* CuIn3P2S2 (space group P-4m2, No. 115), (001)-oriented surface: the study of adsorption in HSE06+D4 (starting from r2SCAN's structures) adsorption energy of CO by HSE06+D4 -0.45 eV
* PtAlTe (space group P2_1/c, No. 14), (100)-oriented surface, slab: large: the study of adsorption in HSE06+D4 (starting from r2SCAN+rVV10's structures) adsorption energy of CO by HSE06+D4 -1.26 eV